First-principles data

| Crystal | System | Theory | Remark | Result |
|---|---|---|---|---|
| SiH(NMe2)3 adsorbed on bare Ge(100), with buckled dimers (p(2×2)) | not dissociated, surface concentration 0.78E14 cm-2 | RPBE-D3//r²SCAN+rVV10 | the same calculation in r2SCAN+rVV10 missed its lab check | E_slab+ads − E_slab − E_ads,free -0.95 eV |
| C₂H₂ on Mo(111) | - | r²SCAN+rVV10//rev-vdW-DF2 | the same calculation in rev-vdW-DF2 missed its lab check | chemisorption or physisorption energy (negative if bound) -3.78 eV; ΔE_form (ref. CH₄(g) and H₂(g)) 1.13 eV |
| GaMe3 adsorbed on amorphous SiO2 with 4.1 OH per nm² | not dissociated, surface concentration 0.69E14 cm-2 | CCSD(T)-corrected RPA+rSE//r²SCAN+rVV10 | not checked against measurements; the cluster correction is less sure than usual; one small patch, and a learned potential made the glass; the surface is metastable, as it has a lower form | E_slab+ads − E_slab − E_ads,free -0.67 eV |
| ClF₃ on the fully Si–H terminated 4H-SiC(0001) surface | not dissociated, surface concentration 1.02E14 cm-2 | rev-vdW-DF2//r²SCAN+rVV10 | not checked against measurements; at best metastable, as a reacted form is lower in r2SCAN+rVV10 | E_slab+ads − E_slab − E_ads,free -0.26 eV |
| NH₃/CoSi₂(111) (Si-terminated) | - | optB88-vdW//rev-vdW-DF2 | the same calculation in rev-vdW-DF2 missed its lab check | chemisorption or physisorption energy (negative if bound) -0.84 eV |
| trimethylaluminum on Si(100)(2×1) with each dimer atom capped by one H | not dissociated, surface concentration 0.85E14 cm-2 | r²SCAN+rVV10 | not checked against measurements; counts from the monomer, though the vapour can be largely dimers | E_slab+ads − E_slab − E_ads,free -0.51 eV |
| atomic H adsorbed on a free monolayer of WSe2 | coverage 0.66 per nm² | HSE06-D3//r²SCAN+rVV10 | not checked against measurements | E_slab+ads − E_slab − E_ads,free -0.92 eV; adsorption energy using one-half the total energy of free H₂ as the zero 1.34 eV |
| octafluorocyclobutane adsorbed on hydroxylated monoclinic HfO2(-111), with 2.3 terminal OH, 2.3 bridging OH and 2.3 H2O per nm² | not dissociated, surface concentration 0.76E14 cm-2 | r²SCAN+rVV10 | not checked against measurements | E_slab+ads − E_slab − E_ads,free -0.56 eV |